Calculated properties

## CuAu-ordered silver indium selenide
HSE06 results
theoretical energy band gap: 0.73 eV
measured: AgInSe2 (chalcopyrite, I-42d): band gap 1.24 eV (300 K)